Computed values

Al (space group Fm3̄m, No. 225), complex of substitutional Ti_Al with off-centre S_Al, 108-site supercell / PBEsol on rescaled r2SCAN geometries (remark: not checked against measurements; takes r2SCAN's k-mesh correction, which is too large for this functional; may include binding to the vacancy beside S; the interaction reaches far, so further shells and periodic images may matter; only an order of magnitude, with no vibrational entropy) / common logarithm of the equilibrium pair formation constant at 100 °C (pairs over the product of unbound solutes, each normalised per host atom, at infinite dilution) 3.9 / common logarithm of the equilibrium pair formation constant at 400 °C (pairs over the product of unbound solutes, each normalised per host atom, at infinite dilution) 2.6
Cu (space group Fm3̄m, No. 225), Al_Cu–F_Cu defect pair, 108-site supercell / PBEsol on rescaled r2SCAN geometries (remark: not checked against measurements; only an order of magnitude, with no vibrational entropy) / common logarithm of the equilibrium pair formation constant at 100 °C (pairs over the product of unbound solutes, each normalised per host atom, at infinite dilution) 5.7 / common logarithm of the equilibrium pair formation constant at 400 °C (pairs over the product of unbound solutes, each normalised per host atom, at infinite dilution) 3.0